| crystal | symmetry | system | functional | result |
|---|---|---|---|---|
| ordered Ga2Se0.5Te2.5 | Cm | - | r²SCAN | theoretical band gap 0.00 eV |
| MoReSe4 | P-6m2 | at 1 GPa | PBE+D3(BJ) | lattice constant a 3.245 Å; lattice constant c 12.53 Å; density 8.690 g/cm³; mean distance to the nearest neighbour 2.524 Å; shortest distance from Se to its first shell of neighbours 2.522 Å; longest distance from Se to its first shell of neighbours 2.526 Å |